crystal & symmetry & system & theory & remark & result \\
\hline
InAl7N8 & Cm & Re on the In site, ordered alloy phase, chemical potential of rhenium set to -0.07 eV and of indium to 0 eV, measured from their elemental values & r2SCAN with HSE06 band edges & an unsure finite-size correction; not checked against measurements & formation energy E_f of the defect with charge +4 for a Fermi level at the top of the valence band -3.15 eV; formation energy E_f of the defect with charge +3 for a Fermi level at the top of the valence band -2.94 eV \\
cubic zinc-blende Zn0.67Mg0.33O with La substituted on 4.17% of the cation sites and 2.08% of the cation sites left vacant for charge compensation & - & σ = 0, single SQS configuration, Zn29Mg16La2O48 & r2SCAN+rVV10 & - & cell volume normalized per cation site 23.88 Å³ \\
interstitial C near the interface of SiO2 on the polar faces of 4H-SiC (model 3) & - & 0.6 Å into the amorphous SiO2 from interface 2, the C face, (000-1), of 4H-SiC against SiO2, bonded to 1 C + 1 O at charge +2, bonded to 1 C + 1 H + 1 O + 1 Si at charge -2 & hybrid DFT (HSE06) & one site in one model; includes a wider rearrangement of the stack; this method missed its lab check; includes rebonding & 1D configuration coordinate offset ΔQ, charge states +2/0 6.6 amu^½ Å \\
silicon carbodiimide nitride & Aea2 & K on the Si site & hybrid DFT (HSE06) & - & maximum stable charge state 3 e; lowest stable charge state -3 e \\
4H-carborundum & - & Ca on the Si site, 4H polytype, charge 0, spin 1, on the quasi-cubic site of Si, about Cs symmetry, nucleus: Si with 4 C at 1.85 to 1.88 Å, 1.85 Å from the atom with the most spin, mean of 2 alike & DD-PBE0 on HSE06 geometries & the isotropic part lacks core polarization & isotropic hyperfine interaction with the ²⁹Si nucleus 11.9 MHz; A_dip(²⁹Si) (A∥ = A_iso + 2A_dip) -0.11 MHz \\
one In adatom on free-standing monolayer 1H-MoS2 with two S vacancies, one per face at the closest possible separation, under 2% biaxial tensile strain & - & adsorption site, 79-atom periodic sheet & r2SCAN+rVV10 & - & energy of the highest occupied state referenced to the atom-side vacuum level -5.36 eV; LUMO energy relative to the vacuum level on the atom's side -4.75 eV \\
amorphous Ga2O3 & - & O atom (bonded to 2 Ga; to 3 Ga without the defect; 2.72 Å from the defect) at an O vacancy (charge 0; the missing O was bonded to 3 Ga; nearest metals Ga at 1.4 Å, Ga at 1.5 Å, Ga at 2.3 Å, Ga at 3.3 Å and Ga at 3.3 Å) & HSE06 on r2SCAN geometries & such values missed their lab check; a learned potential made the glass & ¹⁷O NMR quadrupolar coupling parameter C_Q 4.31 MHz \\
aqueous-phase scission of the scandium–nitrogen bond in ScF2(H2O)-NHSc(OH)2(H2O) (a molecular model for ScN) by HCl & - & extra explicit H2O: 3, etchant: 1 mol/L, preassociated, pathway: metal binds incoming ligand first & ωB97M-V/C-PCM//B3LYP-D4 & this method missed its lab check; includes the metal's uptake of water; the metal may hold too few waters; forms with a further bridge, which can be much lower, were left out & G_rel of the reactant complex (RC) at 25 °C, with the infinitely separated reactants set to zero -156.0 kJ mol⁻¹; ΔG‡(TS1) vs. separated reactants (Sc–Cl formation, 25 °C) -139.6 kJ mol⁻¹; Gibbs free energy of the intermediate (bond intact, new non-water ligand on the metal) relative to the separated reactants at 25 °C -176.3 kJ mol⁻¹; Gibbs energy of the Sc–N cleavage/H-transfer transition state TS2 at 25 °C relative to the reactants at infinite separation -113.9 kJ mol⁻¹; product-complex free energy at 25 °C, referenced to the free reactants -227.6 kJ mol⁻¹ \\
first intermediate (INT1) of the SiF3-N(CH3)SiH3 + HF2⁻ reaction in water (Si–N bond cleavage, cluster model of SiCN) & - & 3 further explicit waters, etchant at 1 mol/L, associative path; at this point: adduct & ωB97M-V/SMD//B3LYP-D4 & - & Wiberg bond index (WBI) for the Si-N bond to the departing group 0.73; IAO charge on the central Si atom 1.99 e; IAO partial charge of the leaving nitrogen atom -1.03 e \\
Al(C2H5)I2 on θ-CuAl2(101), Al/Cu termination & - & - & rev-vdW-DF2 & this method missed its lab check; some starts fell apart, so it may be short-lived & binding energy to the surface (negative if bound) -1.84 eV; reaction energy to form it from solid aluminum and gaseous CH4, HI and H2 -2.38 eV \\
freestanding (0001)-oriented film of wurtzite ZnO (P63mc, 7 cation layers thick) & - & 2×2 cell, with 2 × (OH⁻ added on the positive face and H⁺ added on the negative face), doped with 1 Ga for Zn and 1 N for O per 36 Å² cell, dopants in the middle layers & r2SCAN+rVV10 & not checked against measurements; sensitive to the arrangement of H; the k-mesh can miss a band edge & ionization energy at the positive polar face 3.86 eV; ionization energy (IE) at the face with negative polarization charge 4.51 eV; EA (positive polar face) 2.85 eV; electron affinity (negative polarization face) 3.49 eV; theoretical band gap (counting any surface states) 1.02 eV \\
copper & Fm-3m & zinc impurity atom on the (100) facet, stepped (9 -1 1) surface without reconstruction, 11.4 Å terraces, step edges parallel to [011] and decorated with Zn adatoms 7.6 Å apart & DFT (PBEsol) & converged only to about 0.04 eV & work function change relative to the clean surface -0.10 eV \\
Mo in place of one Si atom 5.0 Å below the Ni/Si-terminated NiSi(010) surface & - & axes b < a < c & RPBE on rescaled rev-vdW-DF2 geometries & the same calculation in rev-vdW-DF2 missed its lab check on pure metals & substitutional energy of Mo at the Si site (μ_Mo and μ_Si from the pure solids) 2.80 eV \\
adsorbate-free Mo(211) & - & removal of one surface atom as Mo(g), lateral cell area of 0.97 nm² & RPBE//r2SCAN+rVV10 & not checked against measurements; an upper bound; its electronic state is in doubt; r2SCAN+rVV10's magnetism here may be an artefact & energy cost of removal at the easiest site found, with any ligands abstracted from the surface 6.47 eV \\
bare anatase TiO2(101) & - & surface O atom (bonded to 2 Ti, and to Ga of the adsorbate; level with the adsorbate-free surface's top heavy atom) beside intact adsorbed GaMe3, coverage 0.86 per nm² & HSE06 ΔSCF on r2SCAN+rVV10 geometries & its lab check passed, but had no case like this & EB(O 1s) (adsorbate-free surface E_vac = 0, calibrated to one experimental line) 535.75 eV; O 1s relative binding energy (substrate line set to zero) 0.11 eV \\
third intermediate in the aqueous cleavage of the Si-O bond of Si(OSiH3)F2-OSiH3 (a cluster model of SiO2) by acid hydrolysis with H3O⁺ & - & 6 further explicit waters, etchant at 1 mol/L, associative path; at this point: adduct & ωB97M-V/SMD//B3LYP-D4 & - & Wiberg bond index (WBI) for the Si-O bond to the departing group 0.37; IAO charge on the central Si atom 1.98 e; IAO partial charge of the leaving oxygen atom -0.84 e \\
hafnium zirconate & Pc & Mg–C complex (Mg_Hf–C_O), polar orthorhombic phase, Hf and Zr in alternate (001) planes, charge +1, spin 1/2, on the O site with 2 Hf and 1 Zr at a mean 2.11 Å, about C1 symmetry, nucleus: Mg with 6 O at 1.95 to 2.31 Å and 1 C at 2.23 Å, part of the defect, 2.23 Å from the atom with the most spin & hybrid DFT (HSE06) & this charge is never the stable one & ²⁵Mg quadrupolar coupling constant CQ -8.65 MHz; quadrupole asymmetry parameter 0.84; ∫(ρ↑ − ρ↓) dV over the atom's Voronoi cell 0.020 electrons; l = 1 component of the spin population in the atom's PAW sphere 0.002 electrons; d contribution to the site's PAW-sphere spin magnetisation 0.003 electrons \\
wurtzite GaN & P63mc & Fe on Ga's site next to O on N's site, charge +1, spin 5/2, about Cs symmetry & PBEsol on HSE06 geometries & - & integrated spin density summed over all Fe sites 3.85 electrons; integrated spin density summed over all Ga sites 0.16 electrons; integrated spin density summed over all N sites 0.86 electrons; integrated spin density summed over all O sites 0.13 electrons \\
interstitial Ni in amorphous GeS2 & - & q = +1, EF = Eg/2 above the VBM, average of the lowest-energy sites of all cells & PBEsol on r2SCAN geometries & not checked against measurements; a learned potential made the glass; the guest binds to a flaw of the glass in some cells; charge or spin leaves the guest in some cells & heat of solution relative to bulk Ni 0.51 eV; formation energy with μ_Ni set to the energy of an isolated Ni atom -4.95 eV \\
hafnium diboride & P6/mmm & one C atom captured by the B monovacancy, C coordinated by 3 B, vacancy formation energy included, referenced to diamond and elemental B & r2SCAN+rVV10 on rescaled r2SCAN geometries & not checked against measurements & solution energy E_sol excluding zero-point energy 2.06 eV \\
cubic lanthanum sesquioxide & - & Pd on the La site, at the 8a Wyckoff position with 6 O nearest neighbours, average distance 2.45 Å & G₀W₀@r2SCAN + r2SCAN relaxation energies & less sure for a partly filled d or f shell; r2SCAN misplaces the host's 4f levels; a charge may not be stable; the host's gap may be too narrow; not converged with the cell's size; not checked against measurements & donor level (+/0) above Ev 2.24 eV; acceptor level (0/-) above Ev 2.30 eV; double acceptor level (-/2-) above Ev 3.02 eV; triple acceptor level (2-/3-) above Ev 3.24 eV \\
hydroxyl-covered α-Al2O3(1-102) with terminal OH at 4.1/nm² and bridge-bonded OH at 4.1/nm² & - & band of the bend of OH bonded to three Al (the higher in wavenumber of 2 such; 4 modes per cell) at the reacting site before the step O-H* + HfCl4 → O-HfCl3* + HCl, lateral cell size 1.2 nm² & DFT (PBEsol) & such values missed their lab check in r2SCAN+rVV10 & harmonic band position averaged over modes with intensities as weights 1275 cm^-1 \\
monoclinic zirconium(IV) oxide & - & Y–Cl complex (Y_Zr–Cl_O), most stable configuration of each charge state & hybrid DFT (HSE06) & the supercell may bias an open shell's anisotropy; unreliable, as a carrier is only weakly bound; not checked against measurements & biaxial strain coefficient of the formation energy ((001) plane, tensile strain positive) in charge state -1, Fermi energy at the valence-band maximum -392 meV/%; dE^f/dε under [100] uniaxial tension, charge state -1, EF = EV -88 meV/% \\
an O vacancy near the interface of GeO2 on Ge(001) & - & 1.9 Å into the amorphous GeO2 from interface 1, total charge 0, reaction: Ge-Ge + HF → Ge-F + H-Ge & r2SCAN+rVV10 + transition-state theory with a kT/h prefactor & one path at one site in one model; an end point may not be fully relaxed; the products have a lower arrangement; not checked against measurements & log10(k_reverse [s⁻¹]) at 125 °C, incl. ZPE -2.1; log10(k_reverse [s⁻¹]) at 400 °C, incl. ZPE 4.3 \\